Formula & Case & Method & Remark & log10 uptake rate on W(110) minus log10 uptake rate on SiO$_{2}$ at 150 °C & log10 uptake rate on W(110) minus log10 uptake rate on SiO$_{2}$ at 250 °C & log10 uptake rate on W(110) minus log10 uptake rate on SiO$_{2}$ at 350 °C \\
\hline
clean W(110) compared with amorphous SiO$_{2}$ with an OH density of 4.1 nm⁻² & initial uptake of tetrakis(ethylmethylamido)hafnium after the inhibitor acetylacetone (enol) (100 Pa; a full layer wherever it stays), precursor at 10 Pa & transition-state theory on optB88-vdW//r2SCAN+rVV10 (no better than guessing on published processes) & r2SCAN+rVV10 missed its lab check on sticking probabilities; first steps on ideal surfaces, not a film's selectivity; one patch of a glass that a learned potential made; the slab has a lower form; this approach missed its lab check on selectivity; uptake on SiO2 may be too high & -23.2 & -20.9 & -19.3 \\